DFT results

The (110) face of Ag1 Zn2 Zr1 (Fm-3m, no. 225) (11.3-Å-thick slab) was studied in r2SCAN+SOC, where its density of states within about 0.2 eV of the Fermi energy equals 0.523 states/eV per atom. Ga3AlP2Sb2 (P3m1) was studied in PBEsol, where its density of states within about 0.2 eV of the Fermi energy equals 0.050 states/eV per atom, its Hill-averaged shear modulus G<sub>H</sub> equals 35.01 GPa, its Young's modulus E in the Hill approximation equals 88.58 GPa, its second-order elastic constant C<sub>11</sub> equals 110.2 GPa, its second-order elastic constant C<sub>12</sub> equals 41.65 GPa and its second-order elastic constant C<sub>13</sub> equals 29.80 GPa. Within r2SCAN, the (001) face of In2 Pd1 Zr1 (Cmcm, no. 63) (13.9-Å-thick slab) is found to have a density of states within about 0.2 eV of the Fermi energy of 0.552 states/eV per atom. Within r2SCAN, the (100) face of Al4 Ni3 Ti1 (I4/mmm, no. 139) (7.7-Å-thick slab) is found to have a density of states within about 0.2 eV of the Fermi energy of 0.661 states/eV per atom, a spin polarization P close to the Fermi level of 5.75 % and a maximum spin magnetic moment on a single atom of 1.236 Bohr magnetons. Within PBEsol, a film, in (100) orientation, of Fe1 Mo1 Ni1 Pt1 (~7 Å thick, outermost Fe replaced by Cr) is found to have a density of states within about 0.2 eV of the Fermi energy of 1.053 states/eV per atom, a spin polarization P close to the Fermi level of -0.27 % and a maximum spin magnetic moment on a single atom of 3.078 Bohr magnetons. Within r2SCAN, the (11-20) face of Au3 Sr1 (R-3m, no. 166) (9.3-Å-thick slab) is found to have a density of states within about 0.2 eV of the Fermi energy of 0.260 states/eV per atom. Within PBEsol, the (101) face of Ag3 Cu2 (P4/nmm, no. 129) (11.2-Å-thick slab) is found to have a density of states within about 0.2 eV of the Fermi energy of 0.287 states/eV per atom. Within r2SCAN+SOC, the (001) face of Ge2 Ir1 Pt1 (P2<sub>1</sub>/m, no. 11) (6.2-Å-thick slab) is found to have a density of states within about 0.2 eV of the Fermi energy of 0.394 states/eV per atom. The (0001) face of Cr1 Rh2 (P6<sub>3</sub>/mmc, no. 194) (6.4-Å-thick slab) was studied in PBEsol, where its density of states within about 0.2 eV of the Fermi energy equals 0.687 states/eV per atom. Within PBEsol, Sn1 V1 W1 (I4/mmm, no. 139) is found to have a density of states within about 0.2 eV of the Fermi energy of 0.952 states/eV per atom, a Hill-averaged shear modulus G<sub>H</sub> of 64.16 GPa, a Young's modulus E in the Hill approximation of 169.2 GPa, a second-order elastic constant C<sub>11</sub> of 237.7 GPa, a second-order elastic constant C<sub>12</sub> of 117.5 GPa and a second-order elastic constant C<sub>13</sub> of 115.4 GPa. Within r2SCAN+SOC, the (11-20) surface of Mg2LaZn2Sn2 (R-3m) (11.7 Å film) (remark: doubtful) is found to have a density of states within about 0.2 eV of the Fermi energy of 0.387 states/eV per atom. Within r2SCAN+D3(BJ)-ATM, the (100) face of In1 Ru3 Sc2 (Cmmm, no. 65) (6.6-Å-thick slab) is found to have a density of states within about 0.2 eV of the Fermi energy of 0.995 states/eV per atom. Ir1 Nd1 Si3 (I4mm, no. 107) was studied in BEEF-vdW, where its density of states within about 0.2 eV of the Fermi energy equals 0.874 states/eV per atom, its spin polarization P close to the Fermi level equals 68.25 % and its maximum spin magnetic moment on a single atom equals 3.060 Bohr magnetons. Cu3 Ni4 Ti1 (I4/mmm, no. 139) was studied in r2SCAN, where its density of states within about 0.2 eV of the Fermi energy equals 0.616 states/eV per atom. Within rVV10+SOC, the (100) face of Ba1 Ga1 (I4/mmm, no. 139) (14.6-Å-thick slab) is found to have a density of states within about 0.2 eV of the Fermi energy of 1.020 states/eV per atom. Within HSE06, Ni2 P1 Pd1 (Cmcm, no. 63) is found to have a density of states within about 0.2 eV of the Fermi energy of 0.313 states/eV per atom. Within vdW-DF3-opt2, a film, in (110) orientation, of Ge4 Pd2 Sr3 (thickness: approx. 8 Å, indexing: ordered cell) is found to have a density of states within about 0.2 eV of the Fermi energy of 0.622 states/eV per atom. A (110)-oriented surface of Heusler TmAg2In (9.7 Å thick film) was studied in PBEsol, where its density of states within about 0.2 eV of the Fermi energy equals 2.813 states/eV per atom and its maximum spin magnetic moment on a single atom equals 1.328 Bohr magnetons. Within PBEsol, In4 Mg1 Sr5 (P4/mmm, no. 123) is found to have a density of states within about 0.2 eV of the Fermi energy of 0.578 states/eV per atom, a Hill-averaged shear modulus G<sub>H</sub> of 15.85 GPa, a Young's modulus E in the Hill approximation of 40.23 GPa, a second-order elastic constant C<sub>11</sub> of 36.32 GPa, a second-order elastic constant C<sub>12</sub> of 25.05 GPa and a second-order elastic constant C<sub>13</sub> of 25.11 GPa. Pd2 Te1 (I4/mmm, no. 139) was studied in HSE06, where its density of states within about 0.2 eV of the Fermi energy equals 0.388 states/eV per atom and its mean Fermi speed equals 9.512 10⁵ m/s. Au1 Co3 Sn2 (P-3m1, no. 164) was studied in PBEsol, where its density of states within about 0.2 eV of the Fermi energy equals 0.785 states/eV per atom, its spin polarization P close to the Fermi level equals -19.69 %, its Hill-averaged shear modulus G<sub>H</sub> equals 54.48 GPa, its Young's modulus E in the Hill approximation equals 147.2 GPa, its second-order elastic constant C<sub>11</sub> equals 267.5 GPa and its second-order elastic constant C<sub>12</sub> equals 134.8 GPa. A (110) film of LaCu2SnSb (about 9 Å thick ({100} on the underlying tetragonal axes), with Au for the outermost Cu) was studied in optPBE-vdW, where its density of states within about 0.2 eV of the Fermi energy equals 0.440 states/eV per atom. Co1 Ga2 Ru1 (Fm-3m, no. 225) was studied in r2SCAN, where its density of states within about 0.2 eV of the Fermi energy equals 0.321 states/eV per atom and its mean Fermi speed equals 6.798 10⁵ m/s. Within r2SCAN, Mg1 Ni3 (P6<sub>3</sub>/mmc, no. 194) is found to have a density of states within about 0.2 eV of the Fermi energy of 0.685 states/eV per atom, a spin polarization P close to the Fermi level of -61.02 % and a maximum spin magnetic moment on a single atom of 0.550 Bohr magnetons. The (10-10) face of Al3 Pd2 Pt1 Zr3 (P-62m, no. 189) (6.0-Å-thick slab) was studied in PBEsol, where its density of states within about 0.2 eV of the Fermi energy equals 0.800 states/eV per atom. The (110) face of Au2 Hf1 Zn1 (Fm-3m, no. 225) (4.6-Å-thick slab) was studied in LDA (remark: doubtful), where its density of states within about 0.2 eV of the Fermi energy equals 0.654 states/eV per atom. C2 Hf1 Ta1 (P4/nmm, no. 129) was studied in HSE03, where its density of states within about 0.2 eV of the Fermi energy equals 0.227 states/eV per atom. The (100) surface of La3B2N4 (Immm) (7.2 Å film) was studied in HSEsol+SOC, where its density of states within about 0.2 eV of the Fermi energy equals 0.273 states/eV per atom. Within r2SCAN, the (10-10) face of kotulskite (palladium monotelluride) (P6<sub>3</sub>/mmc, no. 194) (7.2-Å-thick slab) is found to have a density of states within about 0.2 eV of the Fermi energy of 0.497 states/eV per atom. Within BEEF-vdW, the (110) face of L21 ZrNi<sub>2</sub>Sn (6.6-Å-thick slab) is found to have a density of states within about 0.2 eV of the Fermi energy of 0.900 states/eV per atom. Ir1 P1 Zr1 (P-62m, no. 189) was studied in r2SCAN, where its density of states within about 0.2 eV of the Fermi energy equals 0.661 states/eV per atom. Al1 Cu2 Pt1 (I-4m2, no. 119) was studied in PBEsol, where its density of states within about 0.2 eV of the Fermi energy equals 0.330 states/eV per atom, its mean Fermi speed equals 7.883 10⁵ m/s, its Hill-averaged shear modulus G<sub>H</sub> equals 58.03 GPa, its Young's modulus E in the Hill approximation equals 157.8 GPa, its second-order elastic constant C<sub>11</sub> equals 229.6 GPa and its second-order elastic constant C<sub>12</sub> equals 156.8 GPa.